With rev-vdW-DF2, we obtain for O2 adsorbed on Ru(0001) precovered with 2.0 tmm per nm² (1.02 nm² cell, tmm: trimethylenemethane) (remark: an adsorbed state may be short-lived; it may split as it lands) a shortest bond from adsorbate O to surface Ru of 1.95 Å and a O-O bond length within the adsorbate of 1.54 Å.